DFT results

When an O atom (neighbours Zn at 1.92 Å (which has 4 O), Zn at 1.94 Å (4 O), In at 2.04 Å (5 O)) in a-InGaZnO4 at a low density of 4.75 g/cm³ (defect-free, quenched sample 1, 1 eV broadening, energy scale calibrated to ZnO's measured peak) is calculated with r²SCAN with half a core hole (remark: such values missed their lab check; a learned potential made the glass), the O K-edge onset energy (σ = 0.25 Mb) is 531.19 eV, the center of mass of the O K-edge XAS spectrum between 528 and 548 eV is 538.72 eV, the photon energy of the 1st of 3 absorption maxima at the oxygen K edge is 533.7 eV, the absorption peak position E_peak at the O K edge (peak 2 of 3) is 537.1 eV and the O K-edge photoabsorption peak location (no. 3 of 3) is 544.8 eV.